At the rev-vdW-DF2//r²SCAN+rVV10 level, the reaction Al(OiPr)2* + F* → Al vacancy + AlF(OiPr)2(g) at a top Al atom (originally bonded to 3 O and 3 F) on fluorinated (0001)-oriented alpha-phase Al2O3, fluorine areal density 15.3×10¹⁴ cm⁻² (1.37 nm² cell) (remark: not checked against measurements; a state may be metastable) shows a desorption energy of the etch product of 3.72 eV. At the RPBE//r²SCAN+rVV10 level, the reaction Hf(hfac)2* + 2 F* → Hf vacancy + HfF2(hfac)2(g) at a top Hf atom (originally bonded to 6 F) on HfF4(-111) (1.78 nm² cell) (remark: not checked against measurements) shows a desorption energy of the etch product of 0.17 eV. According to RPBE//r²SCAN+rVV10, the reaction Al(dmae)2* + F* → Al vacancy + AlF(dmae)2(g) (dmae = 2-dimethylaminoethoxide) at a top Al atom (originally bonded to 5 F) on α-AlF3(01-12) at its fivefold site (1.92 nm² cell) (remark: not checked against measurements; a state may be metastable) has a desorption energy of the etch product of 1.37 eV. At the ωB97M-V//r²SCAN+rVV10 level, the reaction Zn(OH)* + F* → Zn vacancy + ZnF(OH)(g) at a top Zn atom (originally bonded to 5 F) on (110) ZnF2 (1.65 nm² cell) (remark: not checked against measurements) shows a desorption energy of the etch product of 4.12 eV. At the ωB97M-V//r²SCAN+rVV10 level, the reaction Sc(dmae)2* + F* → Sc vacancy + ScF(dmae)2(g) (dmae = 2-dimethylaminoethoxide) at a top Sc atom (originally bonded to 5 F) on (100) ScF3 at the fivefold site (1.62 nm² cell) (remark: not checked against measurements; a state may be metastable; includes a rearrangement of the surface; the vacancy's form may be peculiar to r2SCAN+rVV10) shows a desorption energy of the etch product of 6.14 eV. According to rev-vdW-DF2//r²SCAN+rVV10, the reaction In(NMe3)* + 3 F* → In vacancy + InF3(NMe3)(g) at a top In atom (originally bonded to 3 O and 3 F) on surface-fluorinated bixbyite In2O3(111) (F coverage: 3.4 atoms/nm²) (1.78 nm² cell) (remark: not checked against measurements; a state may be metastable) has a desorption energy of the etch product of 4.57 eV. At the r²SCAN+rVV10 level, the reaction Co(dmae)2* → Co vacancy + Co(dmae)2(g) (dmae = 2-dimethylaminoethoxide) at a top Co atom (originally bonded to 5 Cl) on (10-14) CoCl2 (1.49 nm² cell) (remark: not checked against measurements) shows a desorption energy of the etch product of 3.34 eV. According to ωB97M-V//r²SCAN+rVV10, the reaction Pb(PMe3)* + 2 F* → Pb vacancy + PbF2(PMe3)(g) at a top Pb atom (originally bonded to 7 F) on β-PbF2 (111) surface (1.35 nm² cell) (remark: not checked against measurements; the vacancy's form may be peculiar to r2SCAN+rVV10) has a desorption energy of the etch product of 2.60 eV. According to r²SCAN+rVV10, the reaction Y(acac)3* → Y(acac)3(g) at the added Y atom (originally bonded to 6 F) on YF3(010) with a single YF3 unit added (1.66 nm² cell) (remark: not checked against measurements) has a desorption energy of the etch product of 2.40 eV. At the r²SCAN+rVV10 level, the reaction Ca(CO)2* + 2 F* → Ca vacancy + CaF2(CO)2(g) at a top Ca atom (originally bonded to 7 F) on CaF2(111) (1.52 nm² cell) (remark: not checked against measurements; a state may be metastable) shows a desorption energy of the etch product of 3.33 eV. At the RPBE//r²SCAN+rVV10 level, the reaction Ba(NH3)* + 2 F* → Ba vacancy + BaF2(NH3)(g) at a top Ba atom (originally bonded to 7 F) on (111) BaF2 (1.48 nm² cell) (remark: not checked against measurements) shows a desorption energy of the etch product of 4.01 eV. According to RPBE//r²SCAN+rVV10, the reaction In(acnac)* + 2 F* → In vacancy + InF2(acnac)(g) (acnac = 4-iminopent-2-en-2-olate) at a top In atom (originally bonded to 6 F) on (01-12) InF3 (1.17 nm² cell) (remark: not checked against measurements) has a desorption energy of the etch product of 2.42 eV. According to rev-vdW-DF2//r²SCAN+rVV10, the reaction Zr(THF)* + 4 F* → Zr vacancy + ZrF4(THF)(g) at a top Zr atom (originally bonded to 6 F; already out on the surface, 6.4 Å from its lattice site) on fluorinated m-ZrO2(-111) with 18.0 F/nm² (in a rebuilt form of the surface, 1.33 nm² cell) (remark: not checked against measurements; includes a rearrangement of the surface; the surface has many rebuilt forms, and lower ones may exist; the surface is metastable, as it has a lower form) has a desorption energy of the etch product of 2.48 eV. According to HSE06-D3(BJ)//r²SCAN+rVV10, the reaction Cu(PMe3)* + Br* → Cu vacancy + CuBr(PMe3)(g) at a top Cu atom (originally bonded to 3 Br) on (110) CuBr (1.78 nm² cell) (remark: not checked against measurements; the whole slab distorted, so it may not be the real surface) has a desorption energy of the etch product of 2.42 eV. At the HSE06-D3(BJ)//r²SCAN+rVV10 level, the reaction Sn(N2H4)* + 4 F* → Sn vacancy + SnF4(N2H4)(g) at a top Sn atom (originally bonded to 6 F) on SnF4(001) (1.65 nm² cell) (remark: not checked against measurements) shows a desorption energy of the etch product of 4.24 eV. At the rev-vdW-DF2//r²SCAN+rVV10 level, the reaction Ga(dmae)3* + 3 H* (on O) → Ga vacancy holding 3 H + Ga(dmae)3(g) (dmae = 2-dimethylaminoethoxide) at a top Ga atom (originally bonded to 3 O) on bare β-Ga2O3(010) (1.37 nm² cell) (remark: not checked against measurements; a state may be metastable; crowded by its periodic images; the surface is metastable, as it has a lower form) shows a desorption energy of the etch product of 4.27 eV. According to RPBE//r²SCAN+rVV10, the reaction ZrBr* + 3 F* → ZrF3Br(g) at the added Zr atom (originally bonded to 6 F) on β-ZrF4(100) with one added ZrF4 unit (1.54 nm² cell) (remark: not checked against measurements) has a desorption energy of the etch product of -0.37 eV. At the ωB97M-V//r²SCAN+rVV10 level, the reaction Cu(Me2amd)* → Cu vacancy + Cu(Me2amd)(g) (Me2amd = N,N'-dimethylacetamidinate) at a top Cu atom (originally bonded to 3 Cl) on CuCl(110) (1.60 nm² cell) (remark: not checked against measurements; the whole slab distorted, so it may not be the real surface) shows a desorption energy of the etch product of 3.49 eV. At the ωB97M-V//r²SCAN+rVV10 level, the reaction Ga(PMe3)* + 3 F* → GaF3(PMe3)(g) at the added Ga atom (originally bonded to 6 F) on GaF3(01-12) with a single GaF3 unit added (2.01 nm² cell) (remark: not checked against measurements; a state may be metastable) shows a desorption energy of the etch product of 3.07 eV. At the ωB97M-V//r²SCAN+rVV10 level, the reaction Hf(C2H5)4* → Hf vacancy + Hf(C2H5)4(g) at a top Hf atom (originally bonded to 6 F) on amorphous HfF4 (1.39 nm² cell) (remark: not checked against measurements; one site of one small amorphous model) shows a desorption energy of the etch product of 1.52 eV. According to ωB97M-V//r²SCAN+rVV10, the reaction Zn(SMe2)* + 2 Cl* → Zn vacancy + ZnCl2(SMe2)(g) at a top Zn atom (originally bonded to 4 Cl) on (100) face of ZnCl2 in the δ phase (1.82 nm² cell) (remark: not checked against measurements) has a desorption energy of the etch product of 2.46 eV. At the HSE06-D3(BJ)//r²SCAN+rVV10 level, the reaction Hf(acac)* + 3 F* → Hf vacancy + HfF3(acac)(g) at a top Hf atom (originally bonded to 6 F) on amorphous HfOF2 (1.39 nm² cell) (remark: not checked against measurements; one site of one small amorphous model) shows a desorption energy of the etch product of 2.91 eV. At the rev-vdW-DF2//r²SCAN+rVV10 level, the reaction Mg(C2H5)* + F* → Mg vacancy + MgF(C2H5)(g) at a top Mg atom (originally bonded to 5 F) on (110) MgF2 (1.58 nm² cell) (remark: not checked against measurements) shows a desorption energy of the etch product of 3.96 eV. At the RPBE//r²SCAN+rVV10 level, the reaction Pd(OCH3)2* → Pd vacancy + Pd(OCH3)2(g) at a top Pd atom (originally bonded to 4 Cl) on (110) surface of α-PdCl2 (1.55 nm² cell) (remark: not checked against measurements) shows a desorption energy of the etch product of 2.00 eV. According to rev-vdW-DF2//r²SCAN+rVV10, the reaction NiCl2(PMe3)2* + 2 H* (on O) → Ni vacancy holding 2 H + NiCl2(PMe3)2(g) at a top Ni atom (originally bonded to 5 O) on pristine NiO(100) surface (1.38 nm² cell) (remark: not checked against measurements; another spin state is close in energy) has a desorption energy of the etch product of 1.54 eV. At the RPBE//r²SCAN+rVV10 level, the reaction SnI* + 3 F* → Sn vacancy + SnF3I(g) at a top Sn atom (originally bonded to 5 O and 1 F) on fluorine-terminated rutile SnO2(110) at 9.3 F nm⁻² (1.29 nm² cell) (remark: not checked against measurements; sensitive to the slab's thickness) shows a desorption energy of the etch product of 2.16 eV. At the RPBE//r²SCAN+rVV10 level, the reaction Y(OCH3)* + 2 F* → Y vacancy + YF2(OCH3)(g) at a top Y atom (originally bonded to 3 O and 3 F) on surface-fluorinated bixbyite Y2O3(111) (F coverage: 3.1 atoms/nm²) (1.94 nm² cell) (remark: not checked against measurements) shows a desorption energy of the etch product of 5.95 eV. According to r²SCAN+rVV10, the reaction SrBr2* → Sr vacancy + SrBr2(g) at a top Sr atom (originally bonded to 7 F) on (111) SrF2 (1.29 nm² cell) (remark: not checked against measurements; a state may be metastable) has a desorption energy of the etch product of 6.45 eV. At the rev-vdW-DF2//r²SCAN+rVV10 level, the reaction FeCl3* → Fe vacancy + FeCl3(g) at a top Fe atom (originally bonded to 5 F) on (01-12) FeF3 at the fivefold site (1.33 nm² cell) (remark: not checked against measurements; a state may be metastable) shows a desorption energy of the etch product of 2.04 eV. According to RPBE//r²SCAN+rVV10, the reaction La(CH3COO)2* + Cl* → La vacancy + LaCl(CH3COO)2(g) at a top La atom (originally bonded to 8 Cl) on (10-10) LaCl3 (1.96 nm² cell) (remark: not checked against measurements) has a desorption energy of the etch product of 2.01 eV. At the r²SCAN+rVV10 level, the reaction Sc(CH3COO)3* + 3 H* (on O) → Sc vacancy holding 3 H + Sc(CH3COO)3(g) at a top Sc atom (originally bonded to 5 O) on bare bixbyite Sc2O3(111) (1.67 nm² cell) (remark: not checked against measurements; a state may be metastable) shows a desorption energy of the etch product of 5.72 eV. According to ωB97M-V//r²SCAN+rVV10, the reaction Mn(N2H4)2* + 2 Cl* → Mn vacancy + MnCl2(N2H4)2(g) at a top Mn atom (originally bonded to 5 Cl) on MnCl2(10-14) (1.58 nm² cell) (remark: not checked against measurements) has a desorption energy of the etch product of 3.35 eV.